First-principles data

crystal; symmetry; system; functional; remark; result; experimental value
zinc-blende MgO; -; -; PBEsol; -; "density 2.798 g/cm³; mean distance to the nearest neighbour 1.981 Å; lattice constant a 4.574 Å; mean distance from the Mg site to its 4 nearest neighbours 1.981 Å"; MgO (periclase, Fm-3m): density 3.58 g/cm³ (298 K)
hexagonal BaSrNI; P-6m2, hexagonal; -; PBEsol+D3(BJ); without LO-TO splitting; top optical phonon 422 cm⁻¹; -
monoclinic Hg2Li2TeSe; C2/m, monoclinic; -; r²SCAN; doubtful; "mean electronic relative permittivity 7.792; long-wavelength refractive index (mean over directions) 2.792"; -
HOF; P212121; at 2 GPa; rVV10; without LO-TO splitting; top optical phonon 3231 cm⁻¹; -
Cu2CdSnS2TeSe; P1; -; r²SCAN; -; energy of formation -0.4 eV per atom; -
trigonal Mg2CaSb2; P-3m1, trigonal; at 2 GPa; HSE06@PBE; -; computed smallest direct gap 2.013 eV; -
trigonal Ga2Li2ScCa; P-3m1, trigonal; +4.5% (0001) biaxial strain, out-of-plane dimension fixed; r²SCAN; -; "mean distance to the nearest neighbour 2.900 Å; shortest distance from Li to its first shell of neighbours 2.736 Å; longest distance from Li to its first shell of neighbours 3.414 Å"; -
tetragonal VAgGe; P4/nmm, tetragonal; -; PBEsol; -; "density of states within about 0.2 eV of the Fermi level 0.917 states/eV per atom; elastic constant C11 135.4 GPa; elastic constant C12 116.7 GPa; elastic constant C13 99.75 GPa; elastic constant C33 232.5 GPa; elastic constant C44 -7.92 GPa"; -
tetragonal AgBS2; I-42d, tetragonal; biaxial ε_∥ = -3%, (001) plane; r²SCAN; -; "lattice constant a 5.327 Å; lattice constant c 8.926 Å; density 4.794 g/cm³; mean distance to the nearest neighbour 2.081 Å; shortest distance from B to its first shell of neighbours 1.942 Å; longest distance from B to its first shell of neighbours 1.942 Å"; -
monoclinic Ga3InP2Sb2; Pm, monoclinic; -; PBEsol; without LO-TO splitting; top optical phonon 328 cm⁻¹; -
tetragonal Al2GaInSb4; P-4m2, tetragonal; -; r²SCAN; -; energy of formation -0.2 eV per atom; -
Hg7S3Te4; Imm2; -; HISS; -; computed band gap 0.0 eV; -
tetragonal GaIrMg; I4mm, tetragonal; biaxial ε_∥ = +2%, (001) plane; PET-OMat-S (machine-learned potential); without LO-TO splitting; top optical phonon 309 cm⁻¹; -
orthorhombic Mg4PbSe5; Imm2, orthorhombic; -; r²SCAN; -; "density 4.075 g/cm³; mean distance to the nearest neighbour 2.606 Å; lattice constant a 4.253 Å; lattice constant b 22.18 Å; lattice constant c 6.041 Å; mean distance from the Mg site to its 4 nearest neighbours 2.583 Å"; -
CaIn2Bi; C2/m; -; r²SCAN; -; "density 7.083 g/cm³; mean distance to the nearest neighbour 3.278 Å; mean distance from Bi to its 12 nearest neighbours 3.418 Å"; -
In6N3S2O; C2/m; -; SevenNet-l3i5 (machine-learned potential); -; volume 17 Å³ per atom; -
tetragonal Al4CuRh; P4/mcc, tetragonal; -; PBEsol; without LO-TO splitting; top optical phonon 367 cm⁻¹; -
orthorhombic PNO2F6; Cmmm, orthorhombic; at 1.5 GPa; HSE06+D3; -; lowest optical phonon at the zone centre (negative if imaginary) 32.76 cm⁻¹; -
monoclinic AlGaInSbP4; Pm, monoclinic; -; HSEsol; -; density of states within about 0.4 eV of the Fermi level 0.090 states/eV per atom; -
tetragonal NbZr2ScO8; I-4, tetragonal; -; GW (G₀W₀@r²SCAN); -; computed smallest direct gap 5.193 eV; -
orthorhombic Al2Zn2O5; Ima2, orthorhombic; -; r²SCAN+D3(BJ); doubtful; hole mass (harmonic mean over directions) 1.905 m_e; -
In5Sb3S3; Pmm2; -; CAM-B3LYP; -; computed band gap 2.8 eV; -
white tin (Sn); -; +2% (110) biaxial strain, out-of-plane dimension fixed; HSE06; -; "density of states within about 0.2 eV of the Fermi level 0.432 states/eV per atom; mean Fermi velocity 14.04 10⁵ m/s; energy relative to the unstrained cell 8.384 meV/atom; mean in-plane stress, positive in tension 2.329 GPa"; -
tetragonal CuAg2SbTe4; I-42m, tetragonal; -; PBEsol; -; volume 30 Å³ per atom; -